crystal, space group, case, method, remark, result
triclinic Zr4Ti3N7 (zirconium titanium nitride), "P-1, No. 2", "point defect Mo_Ti (site 2 of 2), 1 in 6", DFT (LDA), doubtful: it includes the strain energy of another functional's geometry, energy of substitution 3.0 eV
rhombohedral ScIn2CrS6 (scandium indium chromium sulfide), "R3, No. 146", "point defect Sc_In^0 (site 1 of 2), 40-atom cell", DFT-PBEsol, -, total spin moment m_s of the cell 12 Bohr magnetons; largest atomic spin magnetic moment 2.658 Bohr magnetons
rhombohedral intermetallic Mg8Ag6Sn, "R-3, No. 148", "(11-20) face, 8.0 Å film", optPBE-vdW, doubtful: it includes the strain energy of another functional's geometry, specific surface energy 0.8 J/m²
triclinic Ti5Nb3N8 (titanium niobium nitride), "P-1, No. 2", "substitutional vanadium impurity at the Nb site (site 1 of 2), 1 in 6", MACE-MPA-0 (machine-learned potential), -, energy of substitution -0.3 eV